First-principles data

Compound & Symmetry & System & Functional & Result \\
\hline
Ca2Au2Cu3 & C2/m & +1.2% uniaxial strain along [001] & DFT (PBEsol) & mean density of states in a window of roughly ±0.2 eV centred on E$_F$ 0.317 states/eV per atom; strain energy E$_s$ 0.503 meV/atom; uniaxial stress (tension positive) 0.777 GPa \\
ThBi & P63/mmc & - & DFT (PBEsol) & Debye temperature (elastic) 159.6 K \\